Calculated properties

- zincblende GaAs (F-43m, no. 216), sodium interstitial (Na_i): DD-RSH-CAM distance between Na and its nearest neighbor Ga in the +1 charge state 2.63 angstrom